Calculated properties

We ran DFT (r2SCAN) on zinc blende AlN with Be on 4.17% of the cation sites and Hf on 4.17% of the cation sites (stress-free, one quasi-random Al44Be2Hf2N48 cell) (remark: not checked against measurements) and found that its energy relative to the wurtzite phase is 62.2 meV per formula unit.
When In/Ta co-doped tetragonal Hf0.5Zr0.5O2 (P42/nmc) with 12.5% In and 12.5% Ta on the cation sites (stress-free, Hf12Zr12In4Ta4O64 SQS supercell, one configuration) is calculated with DFT (PBEsol) (remark: not checked against measurements; the tetragonal cell is distorted, and is tetragonal only on average), the mean optical permittivity is 5.38.